First-principles data

We ran HSE06 on the S–vacancy pair in diamond cubic Si (Fd3̄m) (lowest formation energy configuration for each q) (remark: the spin is unsure; it may have changed its form) and found that its formation energy shift for q = 0 under -2% in-plane biaxial strain on (001), energetically preferred orientation is -616 meV and its formation enthalpy change of the defect in charge state 0 with uniaxial loading along [110] to -1% strain, preferred orientation is -253 meV.